With PBEsol, we obtain for ZrTiO4 (I4_1md) (at 6 gigapascals) a mean electron effective mass of 1.08 electron masses.

With LDA, we obtain for Ir4CoAl5 (P4/mmm) (+2.4% equibiaxial strain in (001)) a net magnetic moment of 0.00 μB per atom.

Calculations on Nb2Re2Se5Te3 (P3m1) (using the Pt2Re2Se5Te3 cell parameters) with HSE06 (remark: doubtful) yield a largest spin moment on one atom of 0.888 μB.

Calculations on H2MnO2 (C2/m) (-3% equibiaxial strain in (001)) with vdW-DF-C09 yield a largest spin moment on one atom of 4.438 μB, an energy relative to the unstrained cell of 8.239 meV/atom and a mean in-plane stress, positive in tension of -5.335 GPa. Experimentally, unstrained H2MnO2 (trigonal, P-3m1) has an ordered moment of 4.9 μB (for Mn, 4.2 K).

With HSE06, we obtain for Zr2PtS2Se4 (P3m1) a theoretical smallest direct gap of 1.482 eV.

With r²SCANh, we obtain for CdHg3S4 (P-43m) (+3% equibiaxial strain in (110)) a theoretical smallest direct gap of 0.530 eV.

Calculations on MgTaPt2 (Fm-3m) with vdW-DF3-opt2 (remark: without LO-TO splitting) yield a highest zone-center phonon frequency of 279 cm⁻¹.

Calculations on SnMo3SSe7 (Pm) with r²SCAN-L yield a density of states within about 0.4 eV of the Fermi level of 0.255 states/eV per atom.

Calculations on La2Ir3AlSi4 (P-4m2) (at 1.5 gigapascals) with PBEsol yield a density of states within about 0.2 eV of the Fermi level of 0.647 states/eV per atom.

Calculations on Ga8P7Sb (I-42m) (-1.6% biaxial strain in the (001) plane) with HSE06 yield a volume of 20.9 Å³ per atom.

With HSE06, we obtain for MgAgGaSe3 (Cm) a theoretical smallest direct gap of 1.351 eV and a hole mass (harmonic mean over directions) of 0.814 m_e.

With HSE06, we obtain for Na2SiMoN4 (I-4) (+4.5% biaxial strain in the (001) plane) a theoretical smallest direct gap of 3.581 eV, an energy relative to the unstrained cell of 18.58 meV/atom and a mean in-plane stress, positive in tension of 4.697 GPa.